First-principles data

Formula, System, Theory, Remark, Luminescence band maximum for radiative capture of an electron by the defect with charge -1 [eV]
zircon (ZrSiO4), point defect Cu(Si), r2SCAN with HSE06 band edges, such peaks were too low in GaN; this method missed its lab check on levels, 2.48